Simulation summary

Crystal & Symmetry & System & Method & Remark & Specific surface energy [J/m^2] \\
\hline
zirconium molybdenum nitride ZrMoN₂ & Pnma, orthorhombic & (103)-oriented surface & r²SCAN & - & 1.98 \\
CaAu₂Cd₅ intermetallic & Immm, orthorhombic & (112)-oriented surface & PBEsol & perhaps lowered by a distortion & 0.74 \\
ZnAl₂Se₂S₂ (101) & Imma, orthorhombic & - & r²SCAN & may be polar & 1.04 \\
V2IrB2 & Pnnm & (110) surface & r²SCAN & - & 3.22 \\
YSb₃Te₆ (101̄7) & R3m, rhombohedral & - & r²SCAN & may be polar & 0.38 \\
half-Heusler LiMgP (211) & F4̄3m, cubic & - & r²SCAN+rVV10 & - & 1.16 \\
lithium strontium arsenide LiSrAs & Pnma, orthorhombic & (100)-oriented surface & r²SCAN & - & 0.79 \\
dysprosium vanadium oxide Dy₂V₂O₇ & Fd3̄m, cubic & (331)-oriented surface & r²SCAN & - & 1.07 \\
iron cobalt germanide Fe₃Co₄Ge & P4/mmm, tetragonal & (001)-oriented surface & r²SCAN & - & 2.38 \\
ZrTi₂Ni intermetallic & Cmcm, orthorhombic & (131)-oriented surface, spin-unpolarized & r²SCAN & - & 2.23 \\
BaSrTi₂O₆ (BST50) & P4/mmm, tetragonal & (100)-oriented surface & r²SCAN+U & - & 1.19 \\
Zn₂Sn₂AsP₃ (201) & C2, monoclinic & - & r²SCAN & - & 0.84 \\
CaCu2P2 & I4/mmm & (114) surface & r²SCAN & - & 0.60 \\
barium tin sulfide BaSn₃S₄ & Pm, monoclinic & (111̄)-oriented surface & r²SCAN & - & 0.29 \\
barium magnesium phosphide Ba₂MgP₂ & Cmc2₁, orthorhombic & (001)-oriented surface & r²SCAN+rVV10 & may be polar & 0.83 \\
silver cadmium aluminum telluride AgCdAlTe₃ & Cc, monoclinic & (010)-oriented surface & r²SCAN+rVV10 & - & 0.40 \\
MgBeSi₂P₄ (110) & I4̄, tetragonal & - & r²SCAN+rVV10 & - & 1.10 \\
NaBS₂ (sodium metathioborate) & R3̄c, rhombohedral & (101̄1)-oriented surface & r²SCAN+rVV10 & - & 0.28 \\
Y₆Ni₂Rh intermetallic & Immm, orthorhombic & (110)-oriented surface, spin-unpolarized & r²SCAN & perhaps lowered by a distortion & 1.11 \\
RhPt₃ intermetallic & I4/mmm, tetragonal & (112)-oriented surface & r²SCAN & - & 1.78 \\
RaSrNBr & R-3m & (0001) surface & r²SCAN+rVV10 & - & 0.60 \\
MnAl2Si & P63/mmc & (21-30) surface & r²SCAN & - & 1.47 \\
bismuth tin telluride Bi₄SnTe₇ & P3̄m1, trigonal & (101̄1)-oriented surface & r²SCAN+rVV10 & - & 0.48 \\
KGa3 & I-4m2 & (110) surface & r²SCAN & - & 0.58 \\